Calculations on Ti<sub>2</sub>MoTe<sub>6</sub> [P-6m2] with r2SCAN+rVV10 yield a ρ<sub>calc</sub> of 6.291 g/cc, a nearest-neighbor distance averaged over all atoms of 2.766 Å, a lattice parameter along the a axis of 3.679 Å, a c-axis lattice parameter of 21.55 Å and a Ti-site bond length averaged over the 6 nearest neighbours of 2.774 Å. Calculations on FeCo<sub>4</sub>AgGa<sub>2</sub> [P4/mmm] with DFT (PBEsol) yield a ρ<sub>calc</sub> of 9.456 g/cc, a nearest-neighbor distance averaged over all atoms of 2.454 Å, a lattice parameter along the a axis of 3.968 Å, a c-axis lattice parameter of 6.011 Å and a Co-site bond length averaged over the 14 nearest neighbours of 2.654 Å. Calculations on D022 ZrAl<sub>3</sub> [I4/mmm] with r2SCAN meta-GGA yield a ρ<sub>calc</sub> of 4.102 g/cc, a nearest-neighbor distance averaged over all atoms of 2.788 Å, a lattice parameter along the a axis of 3.943 Å, a c-axis lattice parameter of 8.969 Å and a Zr-site bond length averaged over the 12 nearest neighbours of 2.920 Å. Experimentally, ZrAl3 (tetragonal, I4/mmm) has a density of 4.1 g/cm³. With r2SCAN meta-GGA, we obtain for ZrNi<sub>5</sub>As [P4/mmm] a ρ<sub>calc</sub> of 8.338 g/cc, a nearest-neighbor distance averaged over all atoms of 2.427 Å, a lattice parameter along the a axis of 3.737 Å, a c-axis lattice parameter of 6.556 Å and a Zr-site bond length averaged over the 12 nearest neighbours of 2.642 Å. With DFT (PBEsol), we obtain for Mg<sub>2</sub>Ga [P-62c] (P = 2 GPa) a ρ<sub>calc</sub> of 3.460 g/cc, a nearest-neighbor distance averaged over all atoms of 2.788 Å, a longest Ga–neighbour distance in the first coordination sphere of 2.960 Å and a relative change in volume ΔV/V<sub>0</sub> of -3.759 %. Experimentally, Mg2Ga (P-62c) at ambient pressure has a density of 3.25 g/cm³ (single crystal, X-ray density). Calculations on MgIr<sub>2</sub>N<sub>6</sub> [Cmmm] with r2SCAN meta-GGA yield a ρ<sub>calc</sub> of 7.977 g/cc, a nearest-neighbor distance averaged over all atoms of 1.914 Å, a lattice parameter along the a axis of 6.575 Å, a unit cell dimension b of 6.707 Å, a c-axis lattice parameter of 9.304 Å and a N-site bond length averaged over the 3 nearest neighbours of 2.030 Å. With r2SCAN meta-GGA, we obtain for Pb<sub>3</sub>Hg<sub>3</sub>S<sub>2</sub>Se<sub>4</sub> [Cm] a ρ<sub>calc</sub> of 6.977 g/cc, a nearest-neighbor distance averaged over all atoms of 2.692 Å, a lattice parameter along the a axis of 16.01 Å, a unit cell dimension b of 4.373 Å, a c-axis lattice parameter of 10.92 Å and a lattice angle β of the conventional cell of 92.75 deg. With r2SCAN meta-GGA, we obtain for Ge<sub>2</sub>SeS<sub>3</sub> [Pmc2<sub>1</sub>] a ρ<sub>calc</sub> of 4.136 g/cc, a nearest-neighbor distance averaged over all atoms of 2.278 Å, a lattice parameter along the a axis of 6.812 Å, a unit cell dimension b of 6.168 Å, a c-axis lattice parameter of 6.124 Å and a Ge-site bond length averaged over the 8 nearest neighbours of 2.994 Å. Calculations on Cu<sub>3</sub>GaTe<sub>4</sub> [I-42m] with r2SCAN meta-GGA yield a ρ<sub>calc</sub> of 6.143 g/cc, a nearest-neighbor distance averaged over all atoms of 2.555 Å, a lattice parameter along the a axis of 5.910 Å, a c-axis lattice parameter of 11.93 Å and a Cu-site bond length averaged over the 4 nearest neighbours of 2.545 Å. Calculations on RuMo<sub>3</sub> [P2<sub>1</sub>/m] with r2SCAN meta-GGA yield a ρ<sub>calc</sub> of 10.52 g/cc, a nearest-neighbor distance averaged over all atoms of 2.649 Å, a lattice parameter along the a axis of 5.433 Å, a unit cell dimension b of 2.745 Å, a c-axis lattice parameter of 8.235 Å and a lattice angle β of the conventional cell of 90.90 deg. With r2SCAN meta-GGA, we obtain for MgHgO<sub>2</sub> [Pmmn] a ρ<sub>calc</sub> of 8.602 g/cc, a nearest-neighbor distance averaged over all atoms of 2.104 Å, a lattice parameter along the a axis of 3.206 Å, a unit cell dimension b of 4.172 Å, a c-axis lattice parameter of 7.415 Å and a Hg-site bond length averaged over the 6 nearest neighbours of 2.567 Å. With r2SCAN meta-GGA, we obtain for Ti2WFe3 [P4/mmm] (remark: doubtful) a ρ<sub>calc</sub> of 9.184 g/cc, a nearest-neighbor distance averaged over all atoms of 2.589 Å, a lattice parameter along the a axis of 2.983 Å, a c-axis lattice parameter of 9.082 Å and a mean first-shell distance ⟨R⟩ for the Fe site of 2.730 Å. Calculations on SiSe2 [P-3m1] with r2SCAN+D3(BJ) yield a ρ<sub>calc</sub> of 4.795 g/cc, a nearest-neighbor distance averaged over all atoms of 2.460 Å, a lattice parameter along the a axis of 3.478 Å, a c-axis lattice parameter of 6.150 Å and a minimum distance from Si to any other atom of 2.460 Å. Experimentally, SiSe2 (Ibam) has a density of 3.65 g/cm³. Calculations on K<sub>2</sub>BaSiSe<sub>4</sub> [I-42m] with HSE06 hybrid DFT yield a ρ<sub>calc</sub> of 3.414 g/cc, a nearest-neighbor distance averaged over all atoms of 2.631 Å, a lattice parameter along the a axis of 8.300 Å, a c-axis lattice parameter of 7.901 Å and a K-site bond length averaged over the 4 nearest neighbours of 3.192 Å. With r2SCAN meta-GGA, we obtain for Hf<sub>3</sub>TiNi<sub>6</sub> [Amm2] a ρ<sub>calc</sub> of 11.00 g/cc, a nearest-neighbor distance averaged over all atoms of 2.575 Å, a lattice parameter along the a axis of 4.528 Å, a unit cell dimension b of 4.532 Å, a c-axis lattice parameter of 13.77 Å and a Ni-site bond length averaged over the 10 nearest neighbours of 2.662 Å. Calculations on Zn<sub>6</sub>Te<sub>5</sub>O [I222] with r2SCAN meta-GGA yield a ρ<sub>calc</sub> of 6.279 g/cc, a nearest-neighbor distance averaged over all atoms of 2.423 Å, a lattice parameter along the a axis of 4.262 Å, a unit cell dimension b of 7.040 Å, a c-axis lattice parameter of 18.44 Å and an O-site bond length averaged over the 4 nearest neighbours of 2.100 Å.